Computed values

compound & case & method & remark & C_Q(⁷¹Ga) [MHz] & quadrupole asymmetry parameter η \\
\hline
amorphous InGaZnO$_{4}$ with a low mass density of 5.24 g cm⁻³ & Ga atom (neighbours O at 1.80, 1.86 and 1.88 Å; H at 1.64 Å; nearest metal Zn at 2.98 Å; 1.64 Å from the defect) at an O vacancy holding two H (charge +2; as one H on metal and a hydroxyl; the missing O was bonded to 2 Ga and 1 Zn; nearest metals Ga at 1.7 Å, Ga at 1.9 Å, In at 4.0 Å, Ga at 4.0 Å and Zn at 4.2 Å) & HSE06 on r2SCAN geometries & such values missed their lab check; a learned potential made the glass; the sign means little, as η is near 1 & 14.1 & 0.93 \\